Computed values

Compound & Symmetry & Theory & Result \\
\hline
Eu3Mn2CmO8 & Amm2 & r2SCAN+U & total magnetic moment 18.41 μB per formula unit; magnetization 1.18 T; spin polarization at EF 94 % \\
FrCmCl4 & P-1 & r2SCAN+rVV10 & total magnetic moment 0.00 μB per formula unit \\